Ag2In2Te3S (C2)
functional: r2SCAN+rVV10
hole mass (at 9° from a): 0.26 m_e
hole mass (along b): 0.76 m_e
hole mass (at 9° from the normal to the ab plane): 1.1 m_e

trigonal LaCeSiCl2 (P3m1)
functional: r2SCAN+rVV10
hole mass (in the ab plane): 43 m_e

tetragonal In2Se5 (I4/m)
functional: r2SCAN+rVV10
hole mass (in the ab plane): 0.47 m_e
hole mass (along c): 5.4 m_e

CdBr2 (P63mc)
functional: r2SCAN+rVV10
hole mass (in the ab plane): 3.1 m_e
hole mass (along c): 2.6 m_e